Computed values

| compound | space group | case | functional | result |
|---|---|---|---|---|
| Rh<sub>3</sub>Zn<sub>2</sub>Sb | No. 164 | under uniaxial strain of -2.4% in the [11-20] direction | GGA-PBEsol | D(E) averaged from about 0.2 eV below to about 0.2 eV above E<sub>F</sub> 0.382 states/eV per atom |
| Hf3Sn | Pm-3m | - | SCAN | D(E) averaged from about 0.2 eV below to about 0.2 eV above E<sub>F</sub> 0.844 states/eV per atom; ⟨v<sub>F</sub>⟩ 3.319 10⁵ m/s |